Compound  Space group  Case  Theory  Remark  Result  experimental value
15R-carborundum  -  nitrogen atom occupying a carbon lattice site (N_C) (site 1 of 5), 1 in 20  PBE  -  calculated widest band gap in the vicinity of the Fermi level 1.424 eV; calculated energy gap between occupied and unoccupied states 0.000 eV  undoped SiC (15R, R3m): band gap = 2.9 eV (indirect)
B2 AlPd  Pm-3m, no. 221  neutral vacancy on the palladium sublattice (V_Pd), 32-atom cell  PBE  -  density of states N(E) averaged over approximately EF ± 0.4 eV 0.319 states/eV per atom  -
rhombohedral TaNbFe4Al2(11-20) surface  R-3m, no. 166  6.3 Å film  optB88-vdW  doubtful  E_vac − EF 4.44 eV  -
cubic V2HfSi  Fm-3m, no. 225  neutral vacancy on the silicon sublattice (v_Si), 32-atom cell  PBEsol  -  cell spin magnetic moment 0.003 μ_B; maximum atom-resolved spin moment 0.000 μ_B  -
ScInO3  R32  -  PBE  -  cell parameter a 5.452 Å; c-axis length 14.63 Å  -
WTiO4  Cmmm  (010) surface, 3.4 Å film  PET-OMAD-S (machine-learned potential)  -  surface energy 1.22 J/m²  -
rhombohedral LiAgCl2(11-20) surface  R3m, no. 160  6.0 Å film  HSE06  -  VBM depth below vacuum 7.44 eV  -
La3In4Ge  I4/mcm  -  PBEsol  -  density of states N(E) averaged over approximately EF ± 0.4 eV 0.625 states/eV per atom  -